Computed values

With BLYP, we obtain for the N_O defect (site 3 of 3) in HfSn3O8 [C222] (x_N = 4.17%) a total spin moment ms of the cell of 1 Bohr magnetons and a maximum site-projected spin moment of 0.896 Bohr magnetons.

With LAK, we obtain for Bi substituting for Te in K2Te [Immm] (under +1% of biaxial strain in the (110) plane, 1 in 8) a total spin moment ms of the cell of 1 Bohr magnetons and a maximum site-projected spin moment of 0.494 Bohr magnetons.

Calculations on the V_Al⁰ defect in SrAl2B2O7 [R32] (periodic cell with 36 atoms) with revTPSS yield a total spin moment ms of the cell of 3 Bohr magnetons and a maximum site-projected spin moment of 0.851 Bohr magnetons.

With DFT-LDA, we obtain for the O_Cl defect (3-fold site) in cotunnite-type stannous chloride [Pnma] (on 1 of 16 sublattice sites) a total spin moment ms of the cell of 1 Bohr magnetons and a maximum site-projected spin moment of 0.317 Bohr magnetons.

Calculations on Cd substituting for In (site 2 of 6) in In6As5Sb [P3m1] (16.7% Cd) with PBE+D3(BJ) (remark: doubtful) yield a total spin moment ms of the cell of 0.000 Bohr magnetons and a maximum site-projected spin moment of 0.000 Bohr magnetons.

With GGA-PBEsol, we obtain for the N_O defect (site 3 of 3) in tantala [Cmmm] (x_N = 20%) a total spin moment ms of the cell of 1 Bohr magnetons and a maximum site-projected spin moment of 0.640 Bohr magnetons.

Calculations on the O_N defect (next to 3 Ge) in ordered Ge2.5Si0.5N4 [I-4] (on 1 of 16 sublattice sites) with GGA-PBEsol (remark: doubtful) yield a total spin moment ms of the cell of 0.110 Bohr magnetons and a maximum site-projected spin moment of 0.013 Bohr magnetons.

Calculations on the N_i⁰ defect in In2Ga3AlN6 [Cm] (periodic cell with 24 atoms) with GGA-PBEsol yield a total spin moment ms of the cell of 1.008 Bohr magnetons and a maximum site-projected spin moment of 0.411 Bohr magnetons.